Computed values

- BaSrCe2O6 (space group P2_1/m, #11): r²SCAN shifted to the HSE06 gap refractive index extrapolated to infinite wavelength 2.04, optical permittivity ε_opt 4.18, optical constant n at 589 nm 2.10, optical birefringence (λ → ∞) 0.021, Δn at 589 nm 0.022, Abbe's number 25